formula	symmetry	functional	hole effective mass mh* harmonically averaged over directions [m₀]
Sn5MgS6	P4mm, tetragonal	r2SCAN+rVV10	0.576